Calculated properties

Within ωB97M-V/SMD//B3LYP-D4 with no outer waters, the aqueous conversion of [TeO2(OH)4]²⁻ (octahedral, singlet) to [TeO3(OH)2]²⁻ (trigonal bipyramidal, singlet) (balanced by liquid water) (remark: not checked against measurements) is found to have a standard ΔG at 25 °C of 4.3 kJ mol⁻¹.
Within r2SCAN+rVV10 on rev-vdW-DF2 geometries, an ordered monolayer of the phosphonic acid C12H27O3P (R-PO(OH)2 → RPO3* + H2, R = dodecyl) on bare Mo(110) (4.09 molecules per nm², 2 per cell) (remark: this kind of calculation missed its lab check; such changes were mostly too negative) is found to have a work function shift ΔΦ on coating of -1.59 eV.